Within rev-vdW-DF2, TaTi2Se4Te2 [P3m1] (+1% biaxial strain in the (0001) plane) is found to have a volume of 24 Å³/atom.
CS₂ [P4₂/mnm, #136] (external pressure of 2 GPa) was studied in DFT (LDA), where its volume equals 20 Å³/atom.
HgCuSSe [P3m1, #156] was studied in PET-OMat-S (machine-learned potential), where its volume equals 24 Å³/atom.
Fe2CrCSn [P4/mmm] was studied in DFT-PBEsol, where its volume equals 11 Å³/atom.
LaAuGa₆ [P4/mmm, #123] was studied in DFT-PBEsol, where its volume equals 20 Å³/atom.
AlB₂NSb₂ [P3m1, #156] was studied in DFT-HSE06, where its volume equals 16 Å³/atom.
C3H3IN2O3 [P21/m] (at 1.5 GPa) was studied in MACE-MPA-0+D3(BJ) (machine-learned potential), where its volume equals 13 Å³/atom.
Mo2Al3 [I4/mmm] was studied in OFR2, where its volume equals 15 Å³/atom.
Within SevenNet-0 (machine-learned potential), Hg2Mg5S7 [I-4m2] is found to have a volume of 24 Å³/atom.
Within DFT-r2SCAN, SnGe₂C₃Si₂ [P1, #1] (under biaxial strain of -2.4% in the (001) plane) is found to have a volume of 14 Å³/atom.
ordered In₀.₂Al₀.₈As₀.₈Sb₀.₂ [R3m, #160] was studied in DFT-PBEsol, where its volume equals 25 Å³/atom.
YCu₃Al₂ [Cmmm, #65] was studied in PET-OMat-S (machine-learned potential), where its volume equals 16 Å³/atom.